Formula; Symmetry; Case; Functional; Remark; Result
SnB2O3F2; P31m; -; optB88-vdW; -; hole eff. mass (directional harmonic avg.) 1.564 m0
LaRuCo2(11-20) slab; R3m; film thickness 6.2 Å; HSE06; -; calculated VBM–CBM gap 0.00 eV
PuIr2Si2; P4/nmm; -; PBEsol; not the ground state; calculated VBM–CBM gap 0.00 eV
Pd5Ag4Zn(110) slab; P4/mmm; film thickness 4.0 Å; PBEsol; -; density of electronic states g(E) within roughly 0.2 eV on either side of the Fermi level 0.607 states/eV per atom
Sr2ZnGa3Al4; P-4m2; Au_Ga (4-fold site), site fraction 1/12; HSE06; -; density of electronic states g(E) within roughly 0.4 eV on either side of the Fermi level 0.213 states/eV per atom
ordered K0.5Na0.5CuTe(11-20) slab; P-3m1; film thickness 11.0 Å; r2SCAN+SOC; doubtful: it includes the strain energy of another functional's geometry; E_surf 0.43 J/m2
Pd3Au4; Immm; -; EAM (force field); -; lowest ω_opt(Γ) (< 0 if imaginary) 36.44 cm⁻¹
SiAsS; P-1; 2D form, N = 2 layers; rev-vdW-DF2; -; cleavage energy E_cl 0.30 J/m2
MoGeSi(110) slab; P4/mmm; film thickness 4.6 Å; r2SCAN; -; calculated VBM–CBM gap 0.00 eV
YbNiAl; P-62m; -; r2SCAN+rVV10; doubtful: it includes the strain energy of another functional's geometry; formation energy per atom -0.49 eV atom⁻¹
TaMnGe; P-62m; Zr_Ta, site fraction 1/9; r2SCAN; -; "density of electronic states g(E) within roughly 0.4 eV on either side of the Fermi level 0.647 states/eV per atom; spin polarisation in the vicinity of the Fermi level -22.39 %; net μ_spin per cell 24.98 Bohr magnetons; maximum local spin moment 3.131 Bohr magnetons"
ordered SrPb2I5.5Br0.5; Pm; -; HSE06; doubtful: it includes the strain energy of another functional's geometry; formation energy per atom -1.22 eV atom⁻¹
Hf2InN; R-3m; P_N, site fraction 1/7; r2SCAN; -; energy of substitution 2.00 eV
ordered LaPt2Sn0.5Si1.5; P-4m2; -; PBEsol; -; density of electronic states g(E) within roughly 0.4 eV on either side of the Fermi level 0.521 states/eV per atom
Zr2CoGe; P21/m; -; WC; doubtful: it includes the strain energy of another functional's geometry; formation energy per atom -0.65 eV atom⁻¹
WTi2IrO8; Cmm2; F_O (site 2 of 4), 12.5% F doping; optPBE-vdW; -; density of electronic states g(E) within roughly 0.4 eV on either side of the Fermi level 0.435 states/eV per atom
Sn2GeSi2; C2/m; -; r2SCAN; -; bulk modulus B 64 GPa
La3Ti2N6(101) slab; I4/mmm; film thickness 7.7 Å; r2SCAN; -; "average nearest-neighbor distance 2.091 Å; separation of the film's two opposite outermost atomic planes 7.221 Å; minimum nearest-neighbour distance 1.892 Å"
Mg3IrCu(100) slab; Cmcm; film thickness 8.9 Å; optB86b-vdW; doubtful; density of electronic states g(E) within roughly 0.2 eV on either side of the Fermi level 0.469 states/eV per atom
CaLa4Zn5; P4/mmm; -; r2SCAN; -; density of electronic states g(E) within roughly 0.2 eV on either side of the Fermi level 0.870 states/eV per atom
FeCoPd2; I4/mmm; (100) surface, 5.6 Å film; PBEsol; -; "average nearest-neighbor distance 2.568 Å; separation of the film's two opposite outermost atomic planes 3.791 Å; minimum nearest-neighbour distance 2.525 Å"
Fe7Ni2; -; (0001)-oriented film, ~7 Å thick ({111} of the parent cubic lattice), outermost Fe replaced by Mn; LDA; -; magnetic moment 2.27 μB per atom
ordered Cd0.125Hg0.125Zn0.75Te0.875Se0.125; Cm; -; MACE-MPA-0 (machine-learned potential); -; bulk modulus B 44 GPa
BaFeO6I; P312; -; PBEsol; not the ground state; lowest ω_opt(Γ) (< 0 if imaginary) 92.08 cm⁻¹